Computed values

crystal, system, functional, remark, density of states at the Fermi level in cation plane 1 [per eV per cation], density of states at the Fermi level in cation plane 2 [per eV per cation], density of states at the Fermi level in cation plane 3 [per eV per cation], density of states at the Fermi level in cation plane 4 [per eV per cation], density of states at the Fermi level in cation plane 5 [per eV per cation], density of states at the Fermi level in cation plane 6 [per eV per cation]
wurtzite-phase Al₀.₆₇Sc₀.₃₃N(0001) layer between two platinum (111) contacts held at the same potential, "8 cation planes thick, ordered alloy with zigzag chains of the rarer cation, fcc Pt strained to fit the film, abrupt single-domain model, polarized from bottom to top, with one N moved from the film's outermost layer into the electrode at the bottom interface, one per 55 Å², neutral cell, planes counted from the interface that the polarization points away from", r2SCAN+rVV10, not checked against measurements; an electrode reconstructed, 0.020, 0.0028, 0.00034, 8.3e-05, 0.00032, 0.00080
WN(0001)/w-Al₀.₈₆B₀.₁₄N(0001)/WN(0001) junction in short circuit with N termination of both electrodes, "8 cation planes thick, ordered alloy with zigzag chains of the rarer cation, NiAs-type WN strained to fit the film, abrupt single-domain model, planes counted from the interface that the polarization points away from", r2SCAN+rVV10, not checked against measurements; the electrode is strained by up to 5.5%; an electrode reconstructed, 0.0050, 0.012, 0.0011, 0.00034, 0.00056, 0.0014